[r²SCAN] NaSi2O4(OH)·H2O (space group Fdd2, no. 43) (remark: signs depend on the cell's orientation): nonlinear optical coefficient d33 = -0.19 pm/V, nonlinear optical coefficient d31 = 0.06 pm/V, nonlinear optical coefficient d32 = -0.01 pm/V
[r²SCAN] Sm3GaO6 (space group Cmc21) (remark: signs depend on the cell's orientation): nonlinear optical coefficient d33 = -2.20 pm/V, nonlinear optical coefficient d31 = 1.39 pm/V, nonlinear optical coefficient d32 = 1.07 pm/V
[r²SCAN] ordered Mg0.5Hg0.5Se (space group Cm, no. 8) (remark: signs depend on the cell's orientation): nonlinear optical coefficient d11 = -45.5 pm/V, nonlinear optical coefficient d32 = 35.3 pm/V, nonlinear optical coefficient d12 = 27.1 pm/V, nonlinear optical coefficient d13 = 24.6 pm/V, nonlinear optical coefficient d33 = -18.6 pm/V, nonlinear optical coefficient d31 = -17.6 pm/V
[r²SCAN] MgZn7O8 (space group P3m1) (remark: signs depend on the cell's orientation): nonlinear optical coefficient d33 = -15.7 pm/V, nonlinear optical coefficient d31 = 5.78 pm/V, nonlinear optical coefficient d22 = -0.93 pm/V
[r²SCAN] AsCaMg2P (space group P3m1, no. 156) (remark: signs depend on the cell's orientation): nonlinear optical coefficient d33 = -7.30 pm/V, nonlinear optical coefficient d31 = -1.77 pm/V, nonlinear optical coefficient d22 = 1.43 pm/V
[r²SCAN] ordered Hf0.5Zr0.5Se0.5S2.5 (space group Pm, no. 6) (remark: signs depend on the cell's orientation): nonlinear optical coefficient d11 = -97.3 pm/V, nonlinear optical coefficient d31 = 5.59 pm/V, nonlinear optical coefficient d12 = -5.52 pm/V, nonlinear optical coefficient d33 = -5.19 pm/V, nonlinear optical coefficient d13 = 4.11 pm/V, nonlinear optical coefficient d32 = -2.03 pm/V
[r²SCAN] AlMgRhZr (space group F-43m, no. 216) (remark: signs depend on the cell's orientation): nonlinear optical coefficient d14 = -93.8 pm/V
[r²SCAN] B4BiGa3O12 (space group R32, no. 155) (remark: signs depend on the cell's orientation): nonlinear optical coefficient d11 = 3.67 pm/V